First-principles data

AlEt3 adsorbed on fluorinated monoclinic HfO2(001), with 7.6 bridging F per nm², molecularly adsorbed at 0.95 per nm²
functional: rev-vdW-DF2//r2SCAN+rVV10
remark: not checked against measurements; one of several forms of this termination; counts from the monomer, though the vapour can be largely dimers; the surface is metastable, as it has a lower form
adsorption energy (negative if bound): -1.65 eV

wurtzite ZnO (space group P63mc), Si on Zn's site, charge +2, no free-carrier scattering, 1e20 defects/cm³
functional: r2SCAN + T-matrix and Boltzmann transport
remark: this method missed its lab check on dopants that give free carriers; the longest shear waves are probably too slow
average inverse relaxation time for phonon-defect scattering at 0.5 THz (mass term only): 0.0039 ns⁻¹
average inverse relaxation time for phonon-defect scattering at 1 THz (mass term only): 0.056 ns⁻¹

Ga-doped anatase TiO2 with 1 Ga on the Ti sublattice and 1 Li at interstitial sites per 8 f.u., most stable configuration found, cell and ions fully relaxed, P222 symmetry, ideal anatase axes (a ≤ b), single-domain response at fixed strain, T = 0 K
functional: LDA
remark: the same calculation in r2SCAN+rVV10 missed its lab check
ε_r along b between E = −1 and +1 MV/cm: 58.6
b-axis polarization induced by an electric field of 1 MV/cm: 5.10 μC/cm²
energy-storage density W at E = 1 MV/cm (E ∥ b): 2.51 J/cm³

an O vacancy near the interface of amorphous Al2O3 on amorphous InGaZn4O7, 0.4 Å into the amorphous Al2O3 from interface 2
functional: TASK
remark: one site in one model; a nearby site is lower; a lower state of another sort isn't counted; includes a wider rearrangement of the stack; an unsure charge correction; a lower structure may be missing; the same calculation in HSE06 missed its lab check
E_t − E_v (+2/0), a-InGaZn4O7: 1.89 eV

melt-quenched amorphous InGaZnO4 (quench rate 3 K/ps), O atom (neighbours Ga at 1.94 Å (which has 5 O), In at 2.08 Å (5 O), In at 2.20 Å (6 O), In at 2.24 Å (6 O)), defect-free, melt-quenched sample 4
functional: r2SCAN
remark: not checked against measurements; a learned potential made the glass
initial-state O 1s core-level binding energy shift relative to the O average in the defect-free film: 0.30 eV

monoclinic (P21/c) ZrO2 with Y on 6.25% of the cation sites and compensating vacancies on 1.56% of the O sites, clamped to the polar phase's (001) plane at -1% biaxial strain, in its own lowest orientation, one quasi-random Zr30Y2O63 cell
functional: r2SCAN+rVV10
mean net Bader charge of Y: 2.24 e
mean net Bader charge of Zr: 2.67 e
mean net Bader charge of O: -1.34 e

palladium (Pd) (space group Fm-3m, #225), (111)[1-10] shear loading, all other σ_ij = 0
functional: r2SCAN
remark: a lower, probably false magnetic state was set aside
modulus of rigidity at low strain: 28.6 GPa

gas-phase reaction SiCl3(CH2CH2CH3) + Si(NH2)3 → SiCl2(CH2CH2CH3) + SiCl(NH2)3, second reactant: a molecular model of a K centre, which is a threefold Si with an unpaired electron; surface modeled: silicon nitride
functional: transition-state theory with Eckart tunneling on PBE0-D3(BJ)//ωB97X-D3(BJ)
remark: not checked against measurements
log10 k at 100 °C (high-pressure limit, k in cm³ molecule⁻¹ s⁻¹): -19.6
log10 k at 200 °C (high-pressure limit, k in cm³ molecule⁻¹ s⁻¹): -18.8
log10 k at 300 °C (high-pressure limit, k in cm³ molecule⁻¹ s⁻¹): -18.2
log10 k at 400 °C (high-pressure limit, k in cm³ molecule⁻¹ s⁻¹): -17.8

titanium replacing aluminum at a Σ5 (310)[001] symmetrical tilt boundary in CsCl-structured NiAl, solute concentration per unit boundary area: 1.29 nm⁻²
functional: r2SCAN + Landauer transport
remark: this method missed its lab check on pure metals' clean boundaries; may not be converged
segregation-induced change in GB specific resistance: 0.165 fΩ m²
areal resistance: 0.740 fΩ m²
average probability of electron reflection: 42.6 %
conductance per area from the Landauer formula: 0.5751 ×10¹⁵ S/m²

isolated system of one neutral tungsten atom and one neutral gold atom, pair energy minus the sum of the isolated-atom energies, lowest state found
functional: scalar-relativistic PBE0
remark: not checked against measurements; lacks spin-orbit coupling, which matters here
interatomic potential at 1.1 Å: 192.6 eV
interatomic potential at 1.2 Å: 120.8 eV
interatomic potential at 1.3 Å: 76.45 eV
interatomic potential at 1.4 Å: 48.69 eV
interatomic potential at 1.5 Å: 30.91 eV
interatomic potential at 1.6 Å: 19.24 eV

dissociation of adsorbed C2H2 into 2 adsorbed CH on Mo(321)
functional: harmonic transition-state theory on r2SCAN+rVV10//rev-vdW-DF2
remark: the same calculation in rev-vdW-DF2 missed its lab check on barriers
base-10 logarithm of the forward reaction rate constant in s⁻¹ at 200 °C: -0.5
base-10 logarithm of the forward reaction rate constant in s⁻¹ at 300 °C: 1.9
base-10 logarithm of the forward reaction rate constant in s⁻¹ at 400 °C: 3.7
log10(k_rev/s⁻¹) at 300 °C, per site at unit coverages: 1.9
reactive sticking coefficient at 300 °C (log10): 0.0

formation of WCl4 and SiH3Cl from WCl5 and SiH3 via gas-phase abstraction
functional: PBE0-D3(BJ)//ωB97X-D3(BJ)
remark: the same calculation in ωB97M-V missed its lab check on transition metals' reaction enthalpies; strong spin-orbit coupling is left out
enthalpy change of the reaction at 298 K: -189.4 kJ/mol